Computed values

Crystal & Space group & System & Theory & Filled surface-state level above Ev [eV] & Isotropic part of the surface stress tensor (positive for tension) [N/m] \\
\hline
ordered Ba0.8Ca0.2S(10-17) surface & R-3m & outermost layer a half layer of S, subsurface Ba, S, Ba, S and Ca & r2SCAN+rVV10 & 0.42 & 0.5 \\
bismuth sulphate(100) surface & C2/c & outermost layer O, subsurface O & r²SCAN & 0.24 & 0.5 \\
barium copper cadmium sulfide Ba2Cu2Cd2S5 & C2/m & (100) slab, outermost layer Ba, subsurface S & r²SCAN & 0.15 & 0.7 \\
BaCa6O(PO4)4 & R-3m & (11-20) surface, ending in 2 Ca over 4 O & r²SCAN & 0.38 & 0.1 \\